Cu2CdGeS2Se2 (Fmm2) by PET-OMAD-S (machine-learned potential) -> volume per atom 21 Å³/atom
HfSnTiSe6 (Cm) by HSE06+D3(BJ) -> formation energy -1.0 eV/atom
Rb2In2PbSn (P4mm), [001], [110] shear strain component = +5.4% by LDA (remark: doubtful) -> N(E) within ~0.2 eV of EF 0.177 states/eV per atom
CaC2-type BaO2, [001], [110] shear strain component = +1.5% by PBEsol -> computed minimum direct band gap 2.097 eV
LaYCo2 (Amm2) by r²SCAN -> magnetization M 0.3 μ_B/atom
OsGa3 (P42/mnm) by TASK -> computed band gap 1.1 eV
pyrite-type ZnO2, +1% isotropic strain within the (110) plane by r²SCAN -> εs 10
AgInSnO4 (I-4) by r²SCAN -> lowest Γ-point phonon frequency excluding acoustic modes (imaginary reported as negative) 44.04 cm^-1
NbNi3 (Pmmn), +1.6% isotropic strain within the (010) plane by PET-OMat-S (machine-learned potential) -> energy relative to the unstrained structure 7.168 meV per atom, avg. in-plane stress (+ = tension) 5.754 GPa
wurtzite ZnSe, +1% isotropic strain within the (11-20) plane by LDA -> energy relative to the unstrained structure 1.527 meV per atom, avg. in-plane stress (+ = tension) 1.105 GPa
Ru7Al (Fm-3m) by r²SCAN -> lowest Γ-point phonon frequency excluding acoustic modes (imaginary reported as negative) 36.39 cm^-1
ordered CdBr1.5Cl1.5 (C2) by evGW0@r2SCAN -> computed band gap 5.7 eV
YZr3 (P63/mmc) by r²SCAN -> basal-plane ρe-ph at 300 K 43.89 μΩ·cm, e-ph resistivity at 300 K (I ∥ c) 67.64 μΩ·cm, electron-phonon coupling parameter 0.420, electronic mean free path ℓ at 300 K 5.274 nm
Y4Bi3Sb (Cmmm) by HSE06 -> computed band gap 0.0 eV
MgZnSi2P4 (I-4) by r2SCAN+D3(BJ) -> formation energy -0.4 eV/atom
Sc2Ru3Ni (R-3m) by PET-OMat-S (machine-learned potential) (remark: without LO-TO splitting) -> highest phonon wavenumber at q = 0 (without LO–TO splitting) 308 cm^-1